Sr2NiCuP2 in P-6m2, #187, (11-20) slab, 5.9 Å thick film by AM05 => work function Φ 2.8 eV
TaWMoSe6 in Cm, #8, 2D form, 2-layer slab by r2SCAN+D3(BJ) => work function Φ 5.5 eV
Hf3MnIr2 in P4/mmm, (110) surface, 6.9 Å film by HSE06 => work function Φ 4.3 eV
PdCuZnAl in F-43m, (110) surface, 6.3 Å film by HSE06 (remark: doubtful: the k-mesh, or the interpolation on it, may be too coarse) => work function Φ 4.7 eV
V4N3 in I4/mmm, #139, (100) slab, 4.0 Å thick film by PBEsol => work function Φ 3.5 eV
Y2IrSi in Amm2, #38, (010) slab, 6.2 Å thick film by HSE12 => work function Φ 3.6 eV
FeIrB in Fdd2, #43, (010) slab, 9.7 Å thick film by r2SCAN => work function Φ 5.2 eV
AuCuSn2 in R-3, (11-20) surface, 11.0 Å film by HSE12s => work function Φ 4.4 eV
chromium diarsenide in Cmc21, #36, (010) slab, 5.7 Å thick film by PBEsol (remark: doubtful) => work function Φ 4.9 eV
Ni6In2N in Fm-3m, #225, (111) slab, 13.0 Å thick film by PBEsol => work function Φ 4.9 eV
ScAgCuIn in F-43m, #216, (110) slab, 13.8 Å thick film by AM05 => work function Φ 3.8 eV
Ta2W in Cmcm, #63, (110) slab, 9.4 Å thick film by r2SCAN => work function Φ 3.7 eV